Computed values

Ag1 B1 Hg2 S4 (space group #31) was studied in TASK, where its calculated min. direct gap minus Eg (TASK mGGA) equals 0.00 eV.